Computed values

| crystal | functional | calculated minimum direct band gap [eV] | calculated band-gap energy (incl. SOC) [eV] | calculated minimum vertical band gap in the presence of SOC [eV] |
|---|---|---|---|---|
| eakerite (Ca2Al2SnSi6O18(OH)2·2H2O) | HSE06 | 6.55 | 6.42 | 6.55 |